Computed values

HSE06 gives Sn on Hf's site next to Sn on Hf's site in monoclinic HfO2 (P21/c) (charge +1, spin 1/2, about C1 symmetry, nucleus: O with 3 Hf at 2.03 to 2.16 Å, 2.83 Å from the atom with the most spin) a principal ¹⁷O hyperfine value (smallest in size) of 1.03 MHz, a principal ¹⁷O hyperfine value (middle in size) of 1.41 MHz, a principal ¹⁷O hyperfine value (largest in size) of -21.8 MHz and a core-polarization part of the isotropic ¹⁷O hyperfine coupling of 6.41 MHz.